In7GaAs8 (F-43m)
functional: HSE06+D3
theoretical band gap: 0.6 eV